Simulation summary

| Crystal | Symmetry | System | Method | Remark | r2SCAN activation energy for dissociation of adsorbed H₂ [eV] | Ea(H₂(g) dissociative adsorption, r2SCAN) [eV] | r2SCAN final-state (FS) energy of H₂ split into neighbouring adsorbates [eV] | H₂ dissociation TS energy (r2SCAN) [eV] |
|---|---|---|---|---|---|---|---|---|
| LiSc2O3 | Cmmm | (100) surface | r2SCAN | on (100), next to Sc | 0.19 | 0.062 | -1.27 | 0.06 |